Simulation summary

At the AM05 level, the AgInGe2O6(11-20) surface (space group R-3) (5.2 Å thick layer) (remark: doubtful: it includes the strain energy of another functional's geometry) shows a surface formation energy of 0.58 J/m².
According to optB88-vdW, an O-for-N substitution (O_{N}) (site 1 of 2) in HfZr2N3 (space group Immm) (16.7% O substitution) has a mean density of states in a window of roughly ±0.4 eV centred on EF of 0.347 states/eV per atom.
At the DFT (r2SCAN) level, a neutral Si vacancy (V_{Si}) (next to 5 Si and 5 Ti) in Ti2GeSi3 (space group C2) (36-atom host supercell, chemical potentials taken from the elemental phases) (remark: doubtful: it includes the strain energy of another functional's geometry) shows a formation energy of 2.30 eV.
At the PBE+D3(BJ) level, AlGaZnO4 (space group Imma) (remark: doubtful: it includes the strain energy of another functional's geometry) shows a formation enthalpy of -2.24 eV/atom.
According to optB88-vdW, MgYAg (space group P-62m) has a mean density of states in a window of roughly ±0.2 eV centred on EF of 0.892 states/eV per atom.
According to PBE+D3(BJ), the (11-20) surface of HgZn3S4 (space group P3m1) (7.7 Å film) has a CBM depth below vacuum of 4.02 eV.
At the DFT (PBEsol) level, Ga4AsP3 (space group P-43m) shows a Hill shear modulus of 50.56 GPa, an aggregate Young's modulus Y (VRH) of 125.6 GPa, a GaP–GaAs mixing energy (F-43m endmembers as reference) of 6.400 meV per atom, a Poisson's ratio (Hill) of 0.242, a Vickers hardness predicted by an empirical model of 7.635 GPa and a longitudinal sound velocity vl (polycrystalline) of 5.755 km s⁻¹.
At the DFT (PBEsol) level, a (001)-oriented film of TaC (tantalum(IV) carbide) (~11 Å thick, outermost Ta replaced by V) shows a mean density of states in a window of roughly ±0.2 eV centred on EF of 0.444 states/eV per atom.
According to DFT (PBEsol), the double perovskite strontium magnesium tungstate(1 0 0) surface (space group I4/m) (8.3 Å thick layer) has a surface formation energy of 1.41 J/m².
At the DFT (r2SCAN) level, ScIn3C3 (space group P-6m2) shows a mean density of states in a window of roughly ±0.2 eV centred on EF of 0.648 states/eV per atom.
According to DFT (PBE), a neutral C vacancy (V_{C}) in Ti4CN3 (space group P4/mmm) (simulation box of 32 atoms) has a mean density of states in a window of roughly ±0.4 eV centred on EF of 0.392 states/eV per atom.
At the DFT (PBE) level, the YScInN3(1 1 0) surface (space group I4mm) (4.7 Å thick layer) shows a computed bandgap of 0.64 eV.
According to GLLB-SC, In2Al2P3As (space group Amm2) has a mh* (harmonic average over directions) of 0.283 m_e.
According to rVV10, WSeTe (space group P6_3mc) has a cell length a of 3.473 Å and a unit-cell edge length c of 13.69 Å.
According to DFT (PBE), a Sb-for-Ge substitution (Sb_{Ge}) in Si2GeO6 (space group C2) (1 of 4 replaced) has a computed largest spacing between adjacent energy levels near the Fermi level of 2.201 eV and a computed highest occupied to lowest unoccupied eigenvalue gap of 0.522 eV.
According to DFT (r2SCAN), the hexagonal close-packed rhenium(11-20) surface (6.9 Å thick layer) has a mean density of states in a window of roughly ±0.2 eV centred on EF of 0.854 states/eV per atom.